rev-vdW-DF2 run on atomic F on F-precovered Rh(111) (11.9 F/nm²), 1.01 nm² cell finished: d_min(F–Rh), adsorbate F to surface Rh = 1.90 angstrom